First-principles data

- La3LuS4F4 (space group Imm2, No. 44): r2SCAN Lu–neighbour distance averaged over the 3 closest atoms 2.276 Å